Computed values

a 6-atom Sn cluster on bare TiN(100), unreacted with the surface; RPBE (remark: the same calculation in r2SCAN+rVV10 missed its lab check; a larger cell may hold a lower, longer shape); energy of the heaped or upright form less the flat-lying form -0.61 eV
Ag3 cluster on H-terminated Si(111) (one H per top Si atom), without surface reaction; PBEsol (remark: the same calculation in r2SCAN+rVV10 missed its lab check; the flat form isn't level); energy of the heaped or upright form less the flat-lying form -0.54 eV
4-atom W cluster on the β-Si3N4(10-10) surface terminated by 4.5 NH2 and 4.5 NH per nm², without surface reaction; rev-vdW-DF2 (remark: the same calculation in r2SCAN+rVV10 missed its lab check; rests on an intact structure that is metastable against reacting with the surface; the flat form isn't level); energy of the heaped or upright form less the flat-lying form -0.17 eV
a 6-atom Ir cluster on α-cristobalite SiO2(101) with 4.9 single silanols per nm², unreacted with the surface; r²SCAN+rVV10 (remark: this method missed its lab check; may include a change of the surface itself; rests on an intact structure that is metastable against reacting with the surface; the program warned about an electronic state; the flat form isn't level); energy of the heaped or upright form less the flat-lying form -1.01 eV
a 3-atom Ni cluster on graphene, unreacted with the surface; PBEsol (remark: the same calculation in r2SCAN+rVV10 missed its lab check); energy of the heaped or upright form less the flat-lying form -0.24 eV
a 5-atom Pd cluster on bare α-Al2O3(0001), unreacted with the surface; r²SCAN+rVV10 (remark: this method missed its lab check; the flat form isn't level); energy of the heaped or upright form less the flat-lying form -0.03 eV
Ru_6 cluster on 1L-MoS2, without surface reaction; rev-vdW-DF2 (remark: the same calculation in r2SCAN+rVV10 missed its lab check; its magnetic state differs between methods; the flat form isn't level); energy of the heaped or upright form less the flat-lying form -1.39 eV
W cluster with 5 atoms on Cu(111), without surface reaction; PBEsol (remark: the same calculation in r2SCAN+rVV10 missed its lab check); energy of the heaped or upright form less the flat-lying form -0.48 eV
a 3-atom Co cluster on monolayer h-BN, unreacted with the surface; r²SCAN+rVV10 (remark: this method missed its lab check); energy of the heaped or upright form less the flat-lying form -0.28 eV
Co2 on θ-TaN(0001) terminated by a full NH layer in place of the next N, without surface reaction; r²SCAN+rVV10 (remark: this method missed its lab check; rests on an intact structure that is metastable against reacting with the surface; the program warned about an electronic state; the slab's magnetism may be an artefact; an idealized termination); energy of the heaped or upright form less the flat-lying form -0.37 eV
Zn_4/m-HfO2(-111) (clean surface), without surface reaction; PBEsol (remark: the same calculation in r2SCAN+rVV10 missed its lab check); energy of the heaped or upright form less the flat-lying form -0.07 eV
Rh_4 cluster on the clean GaN(10-10) surface, without surface reaction; PBEsol (remark: the same calculation in r2SCAN+rVV10 missed its lab check; a larger cell may hold a lower, longer shape); energy of the heaped or upright form less the flat-lying form 0.51 eV
Rh_4 on bare wz-ZnO(10-10), without surface reaction; rev-vdW-DF2 (remark: the same calculation in r2SCAN+rVV10 missed its lab check; its magnetic state differs between methods; the flat form isn't level); energy of the heaped or upright form less the flat-lying form -0.16 eV
Zn_6 cluster on the clean AlN(10-10) surface, without surface reaction; PBEsol (remark: the same calculation in r2SCAN+rVV10 missed its lab check; a larger cell may hold a lower, longer shape); energy of the heaped or upright form less the flat-lying form 0.06 eV
Ni_2 cluster on 1L-WS2, without surface reaction; HSE06+D3(BJ)//r²SCAN+rVV10 (remark: the same calculation in r2SCAN+rVV10 missed its lab check; the program warned about an electronic state); energy of the heaped or upright form less the flat-lying form 0.89 eV
Au cluster with 2 atoms on Ir(111), without surface reaction; PBEsol (remark: the same calculation in r2SCAN+rVV10 missed its lab check); energy of the heaped or upright form less the flat-lying form 1.48 eV